Crystal & Space group & Case & Functional & Remark & Binding-energy shift of the Te 3d photoemission peak from its position in the defect-free material [eV] & Initial-state component of the tellurium 3d XPS chemical shift, referenced to the defect-free host [eV] & Screening contribution to the Te 3d binding-energy shift with respect to the pristine crystal [eV] \\
\hline
zinc-blende CdTe & F-43m & Ag on Cd's site next to P on Te's site, charge +2, atom: Te with 1 P at 2.58 Å and 3 Cd at 2.86 to 2.96 Å, 2.6 Å from the defect & r²SCAN ΔSCF & such values missed their lab check, which had only other elements & 1.01 & 1.08 & -0.07 \\